Mn2 P2 Pb1 (P6₃/mmc, hexagonal) | rev-vdW-DF2 | E_form: 0.08 eV atom⁻¹